Simulation summary

When Fe2Pt5Mn in I4/mmm is calculated with GGA-PBEsol (remark: not the ground state), the E_form is -0.18 eV/atom.
We ran r²SCAN on In2Ga2PSb3 in P3m1 and found that its E_form is -0.23 eV/atom.
When Ga3Ir4Si in P4/mmm is calculated with HSE, the E_form is -0.58 eV/atom.
We ran optB86b-vdW on Al2Hf4CB in P-3m1 and found that its E_form is -0.56 eV/atom.